Computed values

* CoNiAl2 (P4/mmm), +2.4% biaxial strain in the (100) plane, other dimensions held: PET-OMAD-S (machine-learned potential) softest optical mode frequency at q = 0 (negative if unstable) 161.8 cm⁻¹
* Ag (R-3m): EAM (force field) softest optical mode frequency at q = 0 (negative if unstable) 56.12 cm⁻¹
* CuZnO2 (P-4m2): DFT (PBE) softest optical mode frequency at q = 0 (negative if unstable) 72.71 cm⁻¹
* In3GaAs3Sb (#38): r2SCAN+D3(BJ)-ATM softest optical mode frequency at q = 0 (negative if unstable) 31.47 cm⁻¹
* CsK (#221), biaxial ε∥ = -3%, (001) plane: PET-OMat-S (machine-learned potential) softest optical mode frequency at q = 0 (negative if unstable) 50.73 cm⁻¹
* BiNbO4 (Cmmm): DFT (PBEsol) softest optical mode frequency at q = 0 (negative if unstable) -176.4 cm⁻¹
* PbSnP2 (#160), biaxial ε∥ = +4.5%, (0001) plane: PBE+D3(BJ) softest optical mode frequency at q = 0 (negative if unstable) 36.45 cm⁻¹
* In2Cu (#225), -0.8% [001] uniaxial strain: DFT (PBEsol) softest optical mode frequency at q = 0 (negative if unstable) 123.8 cm⁻¹
* SiGe (R-3m), +1% uniaxial strain along [11-20]: PET-OMat-S (machine-learned potential) softest optical mode frequency at q = 0 (negative if unstable) 76.80 cm⁻¹
* cubic PbTiO3, initialized in Pm-3m symmetry: DFT (PBE) softest optical mode frequency at q = 0 (negative if unstable) -183.6 cm⁻¹, average ε∞ 8.545; vs measured: PbTiO3 (P4mm): electronic permittivity = 6.25
* SnSi3 (#156), +3.6% [1-100] uniaxial strain: DFT (PBEsol) softest optical mode frequency at q = 0 (negative if unstable) 64.15 cm⁻¹
* NiCuAl5 (#160): EAM (force field) softest optical mode frequency at q = 0 (negative if unstable) 50.27 cm⁻¹